Simulation summary

compound  case  functional  remark  infrared intensity gained (per cell, as that of one line of the same height) [km/mol]
β-Si3N4(0001) functionalized with NH2 at 6.0/nm² and NH at 6.0/nm²  gain peak (mostly the antisymmetric N-H stretch of weakly hydrogen-bonded NH2 bonded to Si) in the infrared difference spectrum (after less before, reacting groups only, field normal to the surface, 20 cm-1 line width) of the step N-H* + Si(nPr)Cl3 → N-Si(nPr)Cl2* + HCl, in-plane cell area of 1.5 nm²  r²SCAN+rVV10  not checked against measurements; the product may have lower forms  9.8
clean Si(001)-2×1  gain peak (mostly the O-H stretch of OH bonded to Si) in the infrared difference spectrum (after less before, reacting groups only, field normal to the surface, 20 cm-1 line width) of the step H2O(g) → OH* + H* (at the two atoms of one dimer (bare Si and bare Si)), 2.4 nm² cell  r²SCAN+rVV10  not checked against measurements; this method's intensities are noisy on Si and Ge, and weak ones by twofold or more; the product may have lower forms  20
amorphous SiO2 with 4.1 OH per nm²  gain peak (mostly the Si-O stretch of O bonded to Hf and Si) in the infrared difference spectrum (after less before, reacting groups only, field normal to the surface, 20 cm-1 line width) of the step O-H* + O-Hf(NEtMe)3* → (O)2Hf(NEtMe)2* + HNEtMe (earlier: Hf(NEtMe)4 binds at O-H and loses NEtMe as HNEtMe), 1.5 nm² cell  r²SCAN+rVV10  not checked against measurements; one small patch, and a learned potential made the glass; the product may have lower forms  130
AlN(10-10) with all Al on-top sites singly occupied by NH2 and all N on-top sites by H  gain peak (mostly the antisymmetric C-H stretch of CH3 bonded to N; the higher in wavenumber of 2 such) in the infrared difference spectrum (after less before, reacting groups only, field normal to the surface, 20 cm-1 line width) of the step N-H* + Hf(NMe2)4 → N-Hf(NMe2)3* + HNMe2, in-plane cell area of 0.9 nm²  r²SCAN+rVV10  not checked against measurements; noisy force constants; the product may have lower forms  22
clean Si0.75Ge0.25(001)-2×1  gain peak (mostly the antisymmetric Si-H stretch of SiH2 bonded to Si) in the infrared difference spectrum (after less before, reacting groups only, field normal to the surface, 20 cm-1 line width) of the step Si2H6(g) → Si2H5* + H* (at the two atoms of one dimer (bare Si and bare Si)), in-plane cell area of 2.4 nm²  r²SCAN+rVV10  not checked against measurements; this method's intensities are noisy on Si and Ge, and weak ones by twofold or more; the product may have lower forms  43
clean AlAs(110)  gain peak (mostly the symmetric C-H stretch of CH3 bonded to C) in the infrared difference spectrum (after less before, reacting groups only, field normal to the surface, 20 cm-1 line width) of the step AsH2C(CH3)3(g) → AsHC(CH3)3* + H* (at two bonded surface atoms (bare Al and bare As)), 1.4 nm² cell  r²SCAN+rVV10  not checked against measurements; the product may have lower forms  44
OH-covered monoclinic HfO2(-111) (2.3 terminal OH nm⁻², 2.3 bridging OH nm⁻²)  gain peak (mostly the bend of CH bonded to two C; the 3rd highest in wavenumber of 3 such) in the infrared difference spectrum (after less before, reacting groups only, field normal to the surface, 20 cm-1 line width) of the step OH* + aniline → NHPh* + H2O, in-plane cell area of 1.3 nm²  r²SCAN+rVV10  not checked against measurements; the product may have lower forms  5.6
diamond C(111):H surface (one H per top-layer C)  gain peak (mostly the bend of CH bonded to three C) in the infrared difference spectrum (after less before, reacting groups only, field normal to the surface, 20 cm-1 line width) of the step C-H* + SiMe3(NMe2) → C-SiMe3* + HNMe2, in-plane cell area of 0.9 nm²  r²SCAN+rVV10  not checked against measurements; the product may have lower forms  15
hydroxylated bixbyite-type In2O3(111) (3.4 bridging OH nm⁻²)  gain peak (mostly the O-H stretch of weakly hydrogen-bonded OH bonded to three In; the higher in wavenumber of 2 such) in the infrared difference spectrum (after less before, reacting groups only, field normal to the surface, 20 cm-1 line width) of the step O-H* + HfCl4 → O-HfCl3* + HCl, in-plane cell area of 1.8 nm²  r²SCAN+rVV10  not checked against measurements; the product may have lower forms  87
hydroxylated α-Al2O3(0001) surface with 15.3 bridging OH groups per nm²  gain peak (mostly the antisymmetric C-H stretch of CH3 bonded to C; the higher in wavenumber of 2 such) in the infrared difference spectrum (after less before, reacting groups only, field normal to the surface, 20 cm-1 line width) of the step O-H* + Hf(MeCp)2Me(OMe) → O-Hf(MeCp)2(OMe)* + CH4, in-plane cell area of 1.4 nm²  r²SCAN+rVV10  not checked against measurements; the product may have lower forms  18
clean Si0.25Ge0.75(001)-2×1  gain peak (mostly the Ge-H stretch of GeH3 bonded to Si) in the infrared difference spectrum (after less before, reacting groups only, field normal to the surface, 20 cm-1 line width) of the step GeH4(g) → GeH3* + H* (at the two atoms of one dimer (bare Si and bare Si)), in-plane cell area of 2.5 nm²  r²SCAN+rVV10  not checked against measurements; this method's intensities are noisy on Si and Ge, and weak ones by twofold or more; the product may have lower forms  31
OH-terminated 4H-SiC(0001) (one OH per surface Si atom)  gain peak (mostly the antisymmetric deformation of CH3 bonded to Si; the higher in wavenumber of 2 such) in the infrared difference spectrum (after less before, reacting groups only, field normal to the surface, 20 cm-1 line width) of the step O-H* + SiMe3(NMe2) → O-SiMe3* + HNMe2, in-plane cell area of 1.0 nm²  r²SCAN+rVV10  not checked against measurements; an idealized termination; the product may have lower forms  4.1
pristine Ru(0001) slab  gain peak (mostly the O-H stretch of OH bonded to three Ru) in the infrared difference spectrum (after less before, reacting groups only, field normal to the surface, 20 cm-1 line width) of the step H2O → OH* + H* (H2O dissociates at a bond to H), in-plane cell area of 1.0 nm²  r²SCAN+rVV10  not checked against measurements; the product may have lower forms  44
H-saturated Ge(100)-2×1 (two H per dimer, one on each Ge)  gain peak (mostly the antisymmetric deformation of CH3 bonded to N) in the infrared difference spectrum (after less before, reacting groups only, field normal to the surface, 20 cm-1 line width) of the step Ge-H* + Hf(NMe2)4 → Ge-Hf(NMe2)3* + HNMe2, in-plane cell area of 1.3 nm²  r²SCAN+rVV10  not checked against measurements; this method's intensities are noisy on Si and Ge, and weak ones by twofold or more; the product may have lower forms  6.5